Simulation summary

We ran r2SCAN on Ca2IrPd3As4 (calcium iridium palladium arsenide) in P-4m2, #115 and found that its spectral width of the indefinite-permittivity range is 0.00 eV and its average interband ε₂ between 800 and 2500 nm is 37.